Calculated properties

low-density a-InGaZnO4 (ρ = 4.75 g/cm³), O atom (bonded to 1 In and 2 Ga at 1.89 to 2.15 Å), defect-free, quenched sample 2; LAK on r²SCAN geometries (remark: such values missed their lab check; a learned potential made the glass); quadrupole coupling C_Q of ¹⁷O 3.83 MHz